Simulation summary

crystal & space group & system & observed & functional & remark & magnetization M [μB/atom] \\
\hline
YCo & Cmcm & on the lattice of YGe & YCo (amorphous): saturation moment per atom = 0.3 μB (film, 4.2 K) & optB88-vdW+SOC & - & 0.2 \\
Er$_3$InN & Pm-3m, cubic & - & - & r²SCAN & - & 1.7 \\
NiNO$_2$F$_6$ & Cmmm, orthorhombic & external pressure of 1.5 GPa & - & r2SCAN+D3(BJ) & - & 0.1 \\
Sc$_3$CoPt$_2$ & P4/mmm, tetragonal & - & - & HSE & - & 0.1 \\
Rb$_2$MnCl$_4$Br$_2$ & I4/mmm, tetragonal & constrained to the K$_2$MnCl$_4$Br$_2$ lattice & - & RS-DDH & - & 0.3 \\
CrNi$_5$ & Cmmm, orthorhombic & constrained to the WNi$_5$ lattice & - & r2SCAN+rVV10 & - & 0.9 \\
Co$_2$AgAl & P3m1, trigonal & +2% [1-100] uniaxial strain, lateral dimensions fixed & - & r2SCAN+rVV10 & - & 0.9 \\
Zr2VAl3 & R-3m & -1.2% uniaxial strain along [0001] & - & LDA & - & 0.0 \\
CsCl-type FeV & - & under biaxial strain of -1% in the (001) plane & unstrained FeV (CuZn type, Pm-3m): saturation moment per atom = 0.49 μB (0 K, ordered state) & r2SCAN+SOC & doubtful & 0.4 \\
Y$_2$MnCo$_2$ & Immm, orthorhombic & - & - & LDA & - & 0.5 \\
MnPt$_5$ & Cmmm, orthorhombic & +2% biaxial strain in (010), no Poisson relaxation & - & GGA-PBEsol & - & 0.8 \\
HfVO4 & I41md & - & - & HSE & - & 0.2 \\
Fe4RuIrAl6 & I4/mmm & - & - & LDA & - & 0.2 \\
ordered Zr$_{0.5}$Ti$_{1.5}$PbO$_2$ & Amm2, orthorhombic & - & - & r2SCAN+rVV10 & - & 0.3 \\
Mn$_2$CrSn & F-43m, cubic & - & - & optB88-vdW & doubtful & 0.8 \\
ZnMnSn & P4/nmm & - & - & GGA-PBEsol & not the ground state & 0.7 \\
GdSiO & C2/m, monoclinic & ε_[11-20] = -1%, uniaxial & - & HSE & - & 0.0 \\
MnFe2Co3 & P4/mmm & -2.4% biaxial strain in the (110) plane & - & GGA-PBEsol & - & 2.2 \\
MnP2 & P6/mmm & - & - & GGA-PBEsol & not the ground state & 0.0 \\
Hf$_2$VS$_3$Te$_3$ & P3m1, trigonal & - & - & rVV10+SOC & - & 0.1 \\
YCuMnGe2 & I-4m2 & +1.5% uniaxial strain along [110] & - & GGA-PBEsol & - & 0.6 \\
vanadium dioxide & Fm-3m, cubic & - & - & LDA & - & 0.3 \\
NiZrF6 & Fm-3m & - & - & GGA-PBEsol & - & 0.2 \\
MoBr3 & C2/m & - & - & vdW-DF-cx & - & 0.0 \\